| compound | symmetry | method | absorptive part of the interband relative permittivity at 3 eV | absorptive part of the interband relative permittivity at 5 eV |
|---|---|---|---|---|
| monoclinic SnIn3Ir2Ba2 | No. 8 | r²SCAN | 11 | 5.9 |